| Crystal | Space group | Functional | Atomic volume [A^3/atom] |
|---|---|---|---|
| Cl2SeZn2 | #119 | r2SCAN+D4 | 23.5 |
| CoNi3P12 | #148 | r²SCAN | 14.7 |
| AlMoNb2Zr2 | #12 | r²SCAN | 19.0 |
| Ca2Au3Sb | Pmm2 | r²SCAN | 23.3 |
| NbTcO6 | R3 | r2SCAN+rVV10 | 12.8 |
| AlFe16Si8Ti7 | #225 | r²SCAN | 11.2 |
| AlLa3 | #221 | r²SCAN | 31.0 |
| AgCl3Mg | #148 | vdW-DF3-opt2 | 21.9 |
| BeCl12Li4Tl2 | #1 | r2SCAN+rVV10 | 21.7 |
| Ca3InN | #221 | r2SCAN+rVV10 | 23.6 |
| La4As3Te | R-3m | r²SCAN | 30.9 |
| H4MgSr | #36 | optB86b-vdW | 12.3 |
| AlScTc2 | #225 | r²SCAN | 15.5 |
| BeP2 | I41/amd | HSE | 15.5 |
| CaLa2S4 | Cc | r2SCAN+rVV10 | 23.3 |
| Ba2BiHoO6 | #148 | r²SCAN | 15.8 |
| IrTeY | #216 | r²SCAN | 23.2 |
| B7HOs6 | #194 | r²SCAN | 9.5 |
| Li2CuN | P-3m1 | r²SCAN | 10.7 |
| ClLuO | #129 | HSE | 18.7 |
| CoGa5Ti4 | #123 | r²SCAN | 14.7 |
| Al2As2Cs2O7 | #164 | HSE | 19.2 |
| B2F2O3Sn | #143 | r2SCAN+rVV10 | 10.2 |
| CsO2Y | #194 | r2SCAN+rVV10 | 18.2 |